DFT results

| compound | symmetry | method | result |
|---|---|---|---|
| epsilon-Mn4N | - | r²SCAN | stabilisation energy of non-collinear magnetic order with respect to the lowest-energy collinear order 45.4 meV per magnetic atom; energy lowering due to spin noncollinearity with the structure frozen 37.4 meV per magnetic atom; energy lowering from the most stable planar or collinear to a non-coplanar spin structure 11.3 meV per magnetic atom; stabilization energy of the most stable spin configuration found, collinear or not, relative to the trial's own configuration 45.4 meV per magnetic atom; angle between the nearest non-collinear spins 129 degrees; net magnetic moment per magnetic atom with unconstrained spin directions 0.00 μB |
| tetragonal In2GeS | I-42d | HSE06+D3 | volume 26.7 Å³ per atom |